{"compound": "LaY3Rh3PtSbTe3", "space_group": "Amm2", "system": "temperature: 600, bands: hse06, carriers: holes, doping: 19", "method": "strained cells' stresses (r2SCAN)", "longitudinal elastic stiffness given to AMSET [GPa]": 156}
{"compound": "SbSiTe3", "space_group": "R-3", "system": "temperature: 600, bands: hse06, carriers: electrons, doping: 19", "method": "strained cells' stresses (r2SCAN+rVV10)", "longitudinal elastic stiffness given to AMSET [GPa]": 43}
{"compound": "ZnAs", "space_group": "P21/c", "system": "temperature: 300, bands: hse06, carriers: electrons, doping: 19", "method": "strained cells' stresses (r2SCAN)", "longitudinal elastic stiffness given to AMSET [GPa]": 123}
{"compound": "ScTeSe", "space_group": "P-1", "system": "temperature: 600, bands: hse06, carriers: electrons, doping: 19", "method": "strained cells' stresses (r2SCAN)", "longitudinal elastic stiffness given to AMSET [GPa]": 82}
{"compound": "La3Au3Sb4", "space_group": "I-43d", "system": "temperature: 300, bands: hse06, carriers: electrons, doping: 19", "method": "strained cells' stresses (r2SCAN)", "longitudinal elastic stiffness given to AMSET [GPa]": 133}
{"compound": "WMoO6", "space_group": "Pc", "system": "temperature: 900, bands: hse06, carriers: electrons, doping: 19", "method": "strained cells' stresses (r2SCAN)", "longitudinal elastic stiffness given to AMSET [GPa]": 97}
{"compound": "PbSnSe2", "space_group": "P21/c", "system": "temperature: 600, bands: hse06, carriers: electrons, doping: 19", "method": "strained cells' stresses (r2SCAN+rVV10)", "longitudinal elastic stiffness given to AMSET [GPa]": 56}
{"compound": "Si3As2S3", "space_group": "Imm2", "system": "temperature: 300, carriers: holes, doping: 19", "method": "strained cells' stresses (r2SCAN+rVV10)", "longitudinal elastic stiffness given to AMSET [GPa]": 84}
{"compound": "Y3Au3Sb4", "space_group": "I-43d", "system": "temperature: 600, carriers: holes, doping: 19", "method": "strained cells' stresses (r2SCAN+rVV10)", "longitudinal elastic stiffness given to AMSET [GPa]": 151}
{"compound": "MgTe", "space_group": "R-3m", "system": "temperature: 900, bands: hse06, carriers: electrons, doping: 19", "method": "strained cells' stresses (r2SCAN+rVV10)", "longitudinal elastic stiffness given to AMSET [GPa]": 87}
{"compound": "WRe2Te4", "space_group": "P-1", "system": "temperature: 600, bands: hse06, carriers: electrons, doping: 19", "method": "strained cells' stresses (r2SCAN+rVV10)", "longitudinal elastic stiffness given to AMSET [GPa]": 93}
{"compound": "RbNaSn2Sb2", "space_group": "P3m1", "system": "temperature: 600, bands: hse06, carriers: electrons, doping: 19", "method": "strained cells' stresses (r2SCAN+rVV10)", "longitudinal elastic stiffness given to AMSET [GPa]": 47}
{"compound": "Sr2Mg2Sb3", "space_group": "C2/m", "method": "strained cells' stresses (r2SCAN+rVV10)", "longitudinal elastic stiffness given to AMSET [GPa]": 75}
{"compound": "Co3IrGe3Sb6Te3", "space_group": "R-3", "system": "temperature: 300, bands: hse06, carriers: electrons, doping: 19", "method": "strained cells' stresses (r2SCAN)", "longitudinal elastic stiffness given to AMSET [GPa]": 177}
{"compound": "Ba3SiO", "space_group": "Pnma", "system": "temperature: 600, bands: hse06, carriers: electrons, doping: 19", "method": "strained cells' stresses (r2SCAN+rVV10)", "longitudinal elastic stiffness given to AMSET [GPa]": 74}
{"compound": "InGaTe2", "space_group": "Cm", "method": "strained cells' stresses (r2SCAN+rVV10)", "longitudinal elastic stiffness given to AMSET [GPa]": 40}
{"compound": "GaN", "method": "strained cells' stresses (r2SCAN)", "longitudinal elastic stiffness given to AMSET [GPa]": 349}
{"compound": "Cu3Au3Ta2Se8", "space_group": "R3m", "method": "strained cells' stresses (r2SCAN)", "longitudinal elastic stiffness given to AMSET [GPa]": 37}
{"compound": "GeSbTe3", "space_group": "R-3", "system": "temperature: 600, bands: hse06, carriers: holes, doping: 19", "method": "strained cells' stresses (r2SCAN+rVV10)", "longitudinal elastic stiffness given to AMSET [GPa]": 45}
{"compound": "KNaGa2BiSb7", "space_group": "Pmn21", "system": "temperature: 600, bands: hse06, carriers: electrons, doping: 19", "method": "strained cells' stresses (r2SCAN)", "longitudinal elastic stiffness given to AMSET [GPa]": 44}
{"compound": "NaCu3TiSe4", "space_group": "Cm", "method": "strained cells' stresses (r2SCAN)", "longitudinal elastic stiffness given to AMSET [GPa]": 70}
{"compound": "KNaGa2Sb8", "space_group": "Pmn21", "system": "temperature: 600, bands: hse06, carriers: electrons, doping: 19", "method": "strained cells' stresses (r2SCAN+rVV10)", "longitudinal elastic stiffness given to AMSET [GPa]": 50}
{"compound": "emplectite BiCuS2", "system": "temperature: 600, bands: hse06, carriers: electrons, doping: 19", "method": "strained cells' stresses (r2SCAN+rVV10)", "longitudinal elastic stiffness given to AMSET [GPa]": 96}
{"compound": "Hg3ZnS4", "space_group": "I-42m", "system": "temperature: 600, bands: hse06, carriers: electrons, doping: 19", "method": "strained cells' stresses (r2SCAN)", "longitudinal elastic stiffness given to AMSET [GPa]": 88}
{"compound": "Ag3Au3Ta2Te8", "space_group": "R3m", "system": "temperature: 300, bands: hse06, carriers: holes, doping: 19", "method": "strained cells' stresses (r2SCAN+rVV10)", "longitudinal elastic stiffness given to AMSET [GPa]": 45}
{"compound": "alpha-SnSe", "space_group": "Pnma", "method": "strained cells' stresses (r2SCAN+rVV10)", "longitudinal elastic stiffness given to AMSET [GPa]": 56}
{"compound": "Cd3Te2S", "space_group": "P3m1", "method": "strained cells' stresses (r2SCAN+rVV10)", "longitudinal elastic stiffness given to AMSET [GPa]": 66}
{"compound": "Pb7Bi4Te13", "space_group": "P-1", "system": "temperature: 600, bands: hse06, carriers: electrons, doping: 19", "method": "strained cells' stresses (r2SCAN+rVV10)", "longitudinal elastic stiffness given to AMSET [GPa]": 60}
{"compound": "Sr3LuBi3", "space_group": "P213", "system": "temperature: 600, bands: hse06, carriers: holes, doping: 19", "method": "strained cells' stresses (r2SCAN+rVV10)", "longitudinal elastic stiffness given to AMSET [GPa]": 66}
{"compound": "RbSn3Sb3", "space_group": "Pnma", "system": "temperature: 900, bands: hse06, carriers: electrons, doping: 19", "method": "strained cells' stresses (r2SCAN)", "longitudinal elastic stiffness given to AMSET [GPa]": 31}
{"compound": "NaBaBi", "space_group": "P-62m", "method": "strained cells' stresses (r2SCAN+rVV10)", "longitudinal elastic stiffness given to AMSET [GPa]": 52}
{"compound": "CsCu3O2", "space_group": "P-3m1", "system": "temperature: 300, bands: hse06, carriers: holes, doping: 19", "method": "strained cells' stresses (r2SCAN+U)", "longitudinal elastic stiffness given to AMSET [GPa]": 36}